Within RPBE//rev-vdW-DF2, the reaction cyclo[CH(CH3)CH2CH2CH2CH2]* → cyclo[C(CH3)CH2CH2CH2CH2]* + H* on Ir(111) is found to have a transition-state energy relative to the gas-phase reactant of 1.55 eV.
The Al-vacancy pair (Al_Zn–V_O) in monoclinic indium gallium zinc oxide (space group No. 10) (with its cations ordered, on the O site with 2 Ga + 2 Zn neighbours at a mean 2.03 Å, net spin 1 μB at charge +2 and 0 μB at charge +1, in a metastable form at charge +2) was studied in HSE (remark: one charge is never the lowest (negative U); the pair isn't bound at some charges), where its mass-weighted structural difference ΔQ = (Σ mi ΔR_i²)^½ between charge states +2 and +1 equals 4.94 amu^½ Å and its max. atomic displacement, +2/+1 equals 0.27 Å.
An N atom (in C4H12NSi; bonded to 2 C and Si) of the adsorbed product of the step Si-H* + SiH2(NEt2)2 → Si-SiH2(NEt2)* + HNEt2 on Si(100)-(2×1), with one H on each dimer atom (coverage 0.85 per nm²) was studied in PBEsol ΔSCF on r2SCAN+rVV10 geometries (remark: not checked against measurements; the product may have lower forms), where its core-level N 1s binding-energy shift (relative to N bonded to 2 C and Si in gaseous SiH2(NEt2)2) equals -0.75 eV.
Within RPBE, an Al substitutional on Si in orthorhombic titanium disilicide (space group No. 63) (the 4c Si site whose nearest neighbor is Si at 2.51 Å) (remark: not checked against measurements) is found to have a formation energy relative to the most stable Al site in the extreme Ti-rich limit, where a native defect has zero formation energy of 0.00 eV, a formation energy relative to the most stable Al site in the extreme Si-rich limit, where a native defect has zero formation energy of 0.00 eV and a formation energy relative to the most stable Al site, at the midpoint of the chemical potential range of 0.00 eV.
A Zr atom (bonded to 5 O at 1.97 to 2.26 Å and 1 H at 1.97 Å; bonded to the added H; 0.9 Å into the amorphous ZrO2 from the interface) at interstitial H (charge -1; 0.1 Å into the amorphous Al2O3 from the interface) in a stack of amorphous ZrO2 film on amorphous Al2O3 was studied in HSE (remark: one small model of the interface), where its ground-state IAO charge of Zr equals 1.54 e.
Within HSE06 on r2SCAN geometries, an In atom (bonded to 6 O; 3.92 Å from the defect) at an O vacancy holding one H (charge +1; as H on metal; the missing O was bonded to 3 In and 1 Zn; nearest metals Zn at 1.9 Å, In at 2.1 Å, In at 2.2 Å, In at 2.4 Å and In at 3.6 Å) in non-crystalline In–Ga–Zn oxide with [In]:[Ga]:[Zn] = 4:1:1 (remark: such values missed their lab check, which had only other elements; a learned potential made the glass) is found to have a ¹¹⁵In quadrupolar coupling constant C_Q of 154 MHz.
The reaction Ge-H* + AlMe3 → Ge-AlMe2* + CH4 (ligand exchange on a hydrogen-ended surface) on H-covered Ge(100)-(2×1) at 1 ML (one H per dimer atom) (1.28 nm² cell) was studied in transition-state theory on r2SCAN+rVV10 (remark: not checked against measurements), where its log10 of the rate coefficient in s⁻¹ for crossing the barrier out of the adsorbed state at 300 °C equals 6.2 and its log10 of the rate coefficient in s⁻¹ for crossing the barrier out of the adsorbed state at 400 °C equals 7.2.
Within PBEsol on HSE06 geometries, the Al-Cu pair (Al_Si–Cu_i) in α-quartz silicon(IV) oxide (charge +1, spin 1/2, about C1 symmetry, nucleus: O with 2 Si at 1.68 Å and 1 Cu at 1.92 Å, 1.92 Å from the atom with the most spin) is found to have a ¹⁷O isotropic hyperfine coupling constant of -22.1 MHz, an anisotropic part b of the ¹⁷O hyperfine interaction (A∥ = a_iso + 2b) of -8.61 MHz, a quadrupolar coupling constant χ of oxygen-17 of 5.21 MHz and a spin-up minus spin-down electron count in the atom's Voronoi cell of 0.048 electrons.